Simulation summary

Q: What does r2SCAN+rVV10 give for MnW7Se16 (P-6m2)?
A: The mass per unit volume is 8.69 g/cm³, the cohesion energy is 4.95 eV/atom and the density of states at the Fermi level is 0.135 per eV per atom.

Q: What does r2SCAN+U give for Co2TeO6 (P-31m)?
A: The mass per unit volume is 6.78 g/cm³ and the E_hull (compound itself excluded from the hull) is 65 meV per atom.

Q: What does r2SCAN meta-GGA give for Hf2ZrO6 (P2_1/c, no. 14)?
A: The compression modulus is 200 GPa.

Q: What does r2SCAN+rVV10 give for Li4HgCdSn2S8 (P-42m, no. 111)?
A: The atomic volume is 22 Å^3/atom.